HISS gives a Ge•(Si₂Ge) dangling bond near the relaxed Si₀.₅Ge₀.₅(001)/SiO₂ boundary (1.4 Å into the Si0.5Ge0.5 from interface 1, total charge 0, reaction: Ge-H + H2O → Ge-OH + H2) (remark: one path at one site in one model; not checked against measurements) a forward activation energy of 1.91 eV, an energy of the transition state relative to the final state of 1.37 eV and an energy change of the reaction (products minus reactants) of 0.54 eV.
RPBE predicts that a regular Si-O bond near the interface of amorphous Y2O3 on amorphous SiO2 (0.7 Å into the amorphous SiO2 from interface 1, total charge 0, reaction: among the atoms of Si-O + a free H atom, a step that breaks Y-O, Y-O and Si-O and forms Y-O, Y-O, Y-O and O-H) (remark: one path at one site in one model; a more direct path may be much lower; an end point may not be fully relaxed; may include a change elsewhere in the stack; not checked against measurements) has a forward activation energy of 0.77 eV and an energy of the transition state relative to the final state of 1.39 eV.
r²SCAN+rVV10 predicts that an intact Si–Si bond near the interface between SiO₂ and relaxed Si₀.₂₅Ge₀.₇₅(001) (0.7 Å into the Si0.25Ge0.75 from interface 2, total charge 0, reaction: Si-Si + H2O → Si-OH + H-Si) (remark: one path at one site in one model; the bonds that change differ from those named; the reactants have a lower arrangement; not checked against measurements) has a forward activation energy of 1.72 eV and an energy change of the reaction (products minus reactants) of 0.19 eV.
RPBE gives a C dangling bond (backed by three C) near the SiO₂/diamond(111) interface (0.7 Å into the diamond from interface 2, total charge 0, reaction: C• + H2 → C-H + H) (remark: one path at one site in one model; not checked against measurements) a forward activation energy of 0.46 eV, an energy of the transition state relative to the final state of 0.37 eV and an energy change of the reaction (products minus reactants) of 0.09 eV.
r²SCAN+rVV10 predicts that an unsaturated bond on a Si atom bonded to three O atoms, close to the interface of SiO₂ on Si₀.₇₅Ge₀.₂₅(001) strained to match Si (3.6 Å into the amorphous SiO2 from interface 2, total charge 0, reaction: Si-H + H2S → Si-SH + H2) (remark: one path at one site in one model; not checked against measurements) has a forward activation energy of 1.70 eV.
HISS predicts that a Si dangling bond (backed by three Si, a model of the Pb1 centre) near the interface of SiO₂/Si(001) interface (model 2) (1.1 Å into the Si from interface 2, total charge 0, reaction: Si• + HF → Si-F + H) (remark: one path at one site in one model; the released atom ends up bonded, not free; an end point may not be fully relaxed; not checked against measurements) has a forward activation energy of 1.48 eV.
HSE gives a near-interface Ge dangling bond with three Ge back-bonds at SiO₂/Ge(001) (1.1 Å into the Ge from interface 2, total charge +1, reaction: Ge-H + H in a bond of the channel → bare Ge + H2) (remark: one path at one site in one model; not checked against measurements) a forward activation energy of 0.93 eV.
r²SCAN+rVV10 gives an O vacancy near the interface of amorphous HfO2 on amorphous SiO2 (1.3 Å into the amorphous HfO2 from interface 2, total charge 0, reaction: the O vacancy + H2 → 2 H on its cations) (remark: one path at one site in one model; not checked against measurements) a forward activation energy of 0.09 eV, an energy of the transition state relative to the final state of 2.28 eV and an energy change of the reaction (products minus reactants) of -2.19 eV.